NaLaZr2O6 in P4/mmm by r²SCAN -> electron effective mass 0.63 m_e
tetragonal HfZrGe2O8 in I-4, #82, (100)-plane biaxial strain: +3%, cell clamped out of plane by GGA-PBE -> electron effective mass 0.76 m_e
orthorhombic Pb2BiNbO6 in Amm2, #38, (010)-plane biaxial strain: -3%, cell clamped out of plane by mBJ -> electron effective mass 0.91 m_e
rhombohedral ordered InP0.25As0.75 in R3m, #160 by r²SCAN (remark: doubtful: the gap is so narrow that the bands may be inverted) -> electron effective mass 0.02 m_e
rhombohedral B2Se3 (boron selenide) in R-3c, #167 by GLLB-SC -> electron effective mass 0.39 m_e
rhombohedral InGa2AlO6 in R3, #146 by GGA-PBEsol -> electron effective mass 0.25 m_e
h-BN in P63/mmc, +3% biaxial strain in the (0001) plane by DFT-LDA -> electron effective mass 0.50 m_e
ScInO3 in C2/m by RPBE -> electron effective mass 0.43 m_e
rhombohedral ordered ZnS0.5Te0.5 in R3m, #160, (0001)-plane biaxial strain: +1.6%, cell clamped out of plane by GLLB-SC -> electron effective mass 0.16 m_e
anatase-type SnO2 in I41/amd, -4.5% biaxial strain in the (100) plane by GGA-PBE -> electron effective mass 0.26 m_e [observed: unstrained SnO2 (P42/mnm): electron mass 0.3 m_e (density-of-states)]
La4Y2O9 in R3 by r²SCAN -> electron effective mass 1.14 m_e
monoclinic Zr2SnPtS8 in C2/m, #12, (100)-plane biaxial strain: +2.4%, cell clamped out of plane by GFN1-xTB (tight binding) -> electron effective mass 0.57 m_e